Computed values

According to GGA-PBEsol, ordered Zr0.5Ti0.5O2 (space group P-4m2, no. 115) (at a pressure of 3 GPa) has a change in volume of -1.599 %.
According to PET-OMat-S (machine-learned potential), CNTi2 (space group P3m1, no. 156) (+2.4% uniaxial deformation along [0001]) has an energy relative to the unstrained cell of 7.030 meV/atom and a uniaxial stress, positive in tension of 9.665 GPa.
At the GGA-PBEsol level, ClO3Rb (space group P21/m, no. 11) shows a density of 2.910 g/cm³, a mean distance to the nearest neighbour of 1.786 Å, a lattice constant a of 4.873 Å, a lattice constant b of 5.751 Å, a β of the conventional cell of 108.8 ° and a mean distance from the Rb site to its 9 nearest neighbours of 3.033 Å. As measured, ClO3Rb (hexagonal, R3m) has a density of 3.19 g/cm³.
According to rev-vdW-DF2, CdCl6Pb2 (space group P3m1, no. 156) (remark: without LO-TO splitting) has a top optical phonon of 214 cm-1.
According to GGA-PBE, Hf3O8W (space group Cmmm, no. 65) (-1% (001) biaxial strain) has a lattice constant a of 6.754 Å, a lattice constant b of 6.836 Å, a lattice constant c of 6.399 Å, a density of 9.524 g/cm³, a mean distance to the nearest neighbour of 2.049 Å and a shortest distance from Hf to its first shell of neighbours of 2.064 Å.
At the GGA-PBEsol level, WC-type NbN (space group P-6m2) (at 4 GPa) shows a lowest optical phonon at the zone centre (negative if imaginary) of 536.6 cm⁻¹.
At the EAM (force field) level, Au3Pd (space group C2/m, no. 12) (under biaxial strain of +2.4% in the (100) plane, other dimensions fixed) shows an energy relative to the unstrained cell of 20.25 meV/atom and a mean in-plane stress, positive in tension of 7.652 GPa.
According to PBE+D3(BJ), HfMoS4 (space group P2/m) has a lowest optical phonon at the zone centre (negative if imaginary) of 93.61 cm⁻¹.